Within HSE06, the (001) surface of BeGeAsP [Cc] (ending in half a plane of AsP over BeGe, from the bulk band edges) is found to have an electron affinity of 4.28 eV. The (100) surface of orthorhombic AgNbO(SeO3)2 [Cmcm] (outermost layer Se, subsurface O, from the bulk band edges) was studied in HSE06, where its electron affinity equals 2.95 eV. The (101) surface of stannite-type CFTSe (outermost layer Se, subsurface Cu, from the bulk band edges) was studied in r²SCAN, where its electron affinity equals 5.83 eV. The (010) surface of orthorhombic scandium(III) sulfide [Fddd] (outermost layer Sc2S3, subsurface Sc2S3, from the bulk band edges) was studied in r²SCAN, where its electron affinity equals 4.45 eV. The (101) surface of tetragonal Ag2GaAlSe4 [I-4] (outermost layer Se, subsurface Ga, from the bulk band edges) was studied in r²SCAN+rVV10, where its electron affinity equals 4.58 eV. The (110) surface of monoclinic Sr3Ga2P4 [C2/c] (outermost layer GaP, subsurface Sr, from the bulk band edges) was studied in r²SCAN, where its electron affinity equals 2.31 eV. Within r²SCAN, the (110) surface of CsN3O4 [Pca21] (ending in Cs over O and Cs, from the bulk band edges) is found to have an electron affinity of 2.88 eV. Within r²SCAN+U, the (131) surface of monoclinic Mg5CoO6 [C2/m] (outermost layer Mg5CoO6, subsurface Mg5CoO6, from the bulk band edges) is found to have an electron affinity of 1.26 eV. Within HSE06, the (01-15) surface of rhombohedral Hf2Ru3Sb2 [R3m] (outermost layer Sb, subsurface Ru, from the bulk band edges) is found to have an electron affinity of 3.10 eV. The (001) surface of monoclinic SbAs3Se6 [P2_1/m] (outermost layer Se, subsurface AsSe, from the bulk band edges) was studied in r²SCAN+rVV10, where its electron affinity equals 4.38 eV. The (010) surface of triclinic La8Cu3O16 [P1] (outermost layer O, subsurface LaO, from the bulk band edges) was studied in r²SCAN, where its electron affinity equals 3.39 eV. The (112) surface of tetragonal CuFe2InSe4 [I-42m] (outermost layer 3 Se, subsurface Se, from the bulk band edges) was studied in r²SCAN, where its electron affinity equals 5.20 eV. Within HSE06, the (10-10) surface of CaCl2·6H2O [P321] (ending in H over ClH2, from the bulk band edges) is found to have an electron affinity of 1.20 eV. Within r²SCAN+rVV10, the (011) surface of orthorhombic Ba3GaS4Br [Pnma] (outermost layer Br, subsurface Ba, from the bulk band edges) is found to have an electron affinity of 1.14 eV. Within HSE06, the (021) surface of InAl7N8 [Cm] (ending in Al4N3 over N, from the bulk band edges) is found to have an electron affinity of 2.17 eV. Within r²SCAN+rVV10, the (010) surface of orthorhombic cesium europium bromide [Pnma] (outermost layer CsBr, subsurface Br, from the bulk band edges) is found to have an electron affinity of 1.08 eV.